crystal & case & theory & remark & result \\
\hline
bare (001) surface of C54-TiSi$_2$ & Si atom (in SiH2; bonded to 2 H, and to 2 Si and 2 Ti of the surface) of reacted SiH3Cl (split into SiH3 (on Si and Ti) and Cl (on Ti)), coverage = 0.64/nm2 & RPBE ΔSCF on r²SCAN+rVV10 geometries & not checked against measurements; the thin slab distorts; the surface is metastable, as it has a lower form; other products may be lower & Si 2p3/2 CLS (reference: Si bonded to 3 H and Cl in SiH$_3$Cl gas, WF of the adsorbate-free surface added) -4.29 eV \\
Si(111) surface with each outermost Si atom capped by one Cl atom & Si atom (in SiH3; bonded to 3 H, and to Si of the surface) of reacted Si2H6 (split into SiH3 (on Si) and ClH3Si (with Cl from the slab, with no bond to the surface)), coverage = 0.87/nm2 & r²SCAN ΔSCF on r²SCAN+rVV10 geometries & not checked against measurements; other products may be lower & Si 2p3/2 binding energy shift relative to Si bonded to 3 H and Si in gas-phase Si$_2$H$_6$ -1.41 eV; initial-state Si 2p3/2 binding energy shift with respect to Si bound to 3 H and another Si in gaseous Si$_2$H$_6$ 0.61 eV; ΔBE_final-state(Si 2p3/2) vs. Si bonded to 3 H and Si in Si$_2$H$_6$(g) -2.02 eV \\
hydroxyl-covered hexagonal La$_2$O$_3$(0001) bearing 10.0 OH groups per square nanometer & Si atom (in C3H9Si; bonded to 3 C, and to O of the surface) of reacted SiMe3Cl (split into C3H9Si (on O) and Cl (on La)), coverage = 0.83/nm2 & HSE06 ΔSCF on r²SCAN+rVV10 geometries & not checked against measurements; one of several forms of this termination; the surface is metastable, as it has a lower form; other products may be lower; a little less sure, as it converged slowly & ΔBE(Si 2p3/2) vs. Si bonded to 3 C and 1 Cl in Me3SiCl(g) -2.65 eV \\
clean amorphous Al$_2$O$_3$ & Si atom (bonded to 2 H and 2 Cl) of intact adsorbed SiH2Cl2, coverage = 0.90/nm2 & r²SCAN ΔSCF on r²SCAN+rVV10 geometries & not checked against measurements; one small patch, and a learned potential made the glass; at best metastable, as a reacted form is lower & Si 2p3/2 core-level shift relative to Si bonded to 2 H and 2 Cl in gas-phase SiH$_2$Cl$_2$ -0.05 eV; initial-state term of the Si 2p3/2 BE shift against Si with bonds to 2 H and 2 Cl in SiH$_2$Cl$_2$ vapour 0.88 eV; relaxation part of the Si 2p3/2 XPS chemical shift relative to silicon bonded to 2 hydrogen and 2 chlorine atoms in gas-phase SiH$_2$Cl$_2$ -0.93 eV \\
bare Cu(111) & Si atom (bonded to 2 H and 2 N, and to 2 Cu of the surface) of intact adsorbed SiH2(NHtBu)2, coverage 0.67 per nm² & RPBE ΔSCF on r²SCAN+rVV10 geometries & not checked against measurements & core-level Si 2p3/2 binding-energy shift (relative to Si bonded to 2 H and 2 N in gaseous SiH2(NHtBu)2, after adding the adsorbate-free surface's work function) -0.69 eV \\
NH$_2$- and NH-covered beta-phase Si$_3$N$_4$(0001) (6.0 and 6.0 per nm², respectively) & Si atom (in Cl4Si2; bonded to Cl and Si, and to N of the surface) of the adsorbed product of the step N-Si(SiCl3)Cl2* + H → N-Si(SiCl3)Cl* + HCl (earlier: Si2Cl6 binds at N-H and loses Cl as HCl; SiCl3 = trichlorosilyl), coverage = 0.67/nm2 & HSE06 ΔSCF on r²SCAN+rVV10 geometries & not checked against measurements; the product may have lower forms; less sure, as electrons probably drifted into a level that the hole pulls down & Si 2p3/2 binding energy shift relative to Si bonded to 3 Cl and Si in gas-phase Si$_2$Cl$_6$ -3.64 eV \\
(OH + H)/Si$_{0.5}$Ge$_{0.5}$(100) (Si–OH and Ge–H on each dimer, alternate sides of the row) & Si atom (in Cl5Si2; bonded to 2 Cl and Si, and to O of the surface) of the adsorbed product of the step O-H* + Si2Cl6 → O-Si(SiCl3)Cl2* + HCl (SiCl3 = trichlorosilyl), coverage = 0.82/nm2 & PBEsol ΔSCF on r²SCAN+rVV10 geometries & not checked against measurements; one random arrangement of the alloy; the product may have lower forms & Si 2p3/2 binding energy shift relative to Si bonded to 3 Cl and Si in gas-phase Si$_2$Cl$_6$ -1.91 eV \\
Ir(111)-(2×2) with 0.25 ML of O in fcc sites & Si atom (in C2H6ClSi; bonded to 2 C and Cl, and to O of the surface) of reacted SiMe2Cl2 (split into C2H6ClSi (on Ir and O) and Cl (on Ir)), coverage = 0.98/nm2 & r²SCAN ΔSCF on r²SCAN+rVV10 geometries & not checked against measurements; other products may be lower & core-level Si 2p3/2 binding-energy shift (relative to Si bonded to 2 C and 2 Cl in gaseous SiMe2Cl2, after adding the adsorbate-free surface's work function) -1.70 eV; initial-state part of the Si 2p3/2 shift (relative to Si bonded to 2 C and 2 Cl in gaseous SiMe2Cl2, after adding the adsorbate-free surface's work function) 0.18 eV; final-state (screening) part of the Si 2p3/2 shift (relative to Si bonded to 2 C and 2 Cl in gaseous SiMe2Cl2, after adding the adsorbate-free surface's work function) -1.88 eV \\
α-cristobalite SiO$_2$(101) slab with single (Q3) silanols at a coverage of 4.9 nm⁻² & Si atom (in C6H18SbSi2Zn; bonded to 3 C and Sb; one of 2 alike) of the adsorbed product of the step O-ZnCl* + Sb(SiMe3)3 → O-Zn(Sb(SiMe3)2)* + SiMe3Cl (earlier: ZnCl2 binds at O-H and loses Cl as HCl), coverage = 0.61/nm2 & HSE06 ΔSCF on r²SCAN+rVV10 geometries & not checked against measurements; the product may have lower forms; less sure, as electrons probably drifted into a level that the hole pulls down & core-level Si 2p3/2 binding-energy shift (relative to Si bonded to 3 C and Sb in gaseous Sb(SiMe3)3) 0.08 eV \\
Si-terminated bare CoSi$_2$(111) surface (outermost trilayer Si-Co-Si) & Si atom (in Br2Si; bonded to 2 Br, and to Co and Si of the surface) of reacted SiBr4 (split into Br2Si (on Co and Si) and 2 × Br (on Co and Si)), coverage = 0.91/nm2 & RPBE ΔSCF on r²SCAN+rVV10 geometries & not checked against measurements; other products may be lower & E$_B$(Si 2p3/2) + Φ(adsorbate-free surface) − E$_B$(Si 2p3/2 of Si bonded to 4 Br in gas-phase SiBr$_4$) -3.73 eV \\
clean Co(0001) surface & Si atom (in SiH2; bonded to 2 H, and to 3 Co of the surface) of the adsorbed product of the step SiH2Cl* → SiH2* + Cl* (earlier: SiH2Cl2 dissociates at its bond to Cl), coverage = 1.19/nm2 & PBEsol ΔSCF on r²SCAN+rVV10 geometries & not checked against measurements; the product may have lower forms & vacuum-referenced Si 2p3/2 binding-energy shift (work function of the adsorbate-free surface added) vs. gas-phase SiH$_2$Cl$_2$ (Si bonded to 2 H and 2 Cl) -4.28 eV \\
clean W(110) surface & Si atom (in Cl3Si; bonded to 3 Cl, and to 3 W of the surface) of the adsorbed product of the step SiCl4 → SiCl3* + Cl*, coverage = 0.88/nm2 & RPBE ΔSCF on r²SCAN+rVV10 geometries & not checked against measurements; the product may have lower forms & E$_B$(Si 2p3/2) + Φ(adsorbate-free surface) − E$_B$(Si 2p3/2 of Si bonded to 4 Cl in gas-phase SiCl$_4$) -3.98 eV \\